DFT results

| crystal | system | functional | remark | +1/0 transition level above the VBM of bixbyite In2O3 [eV] |
|---|---|---|---|---|
| Fe_In near the a-Al2O3/bixbyite In2O3(001) interface | site in bixbyite In2O3, depth 3.7 Å, origin at interface 1 | HSE06 | one site in one model; this method missed its lab check | 0.53 |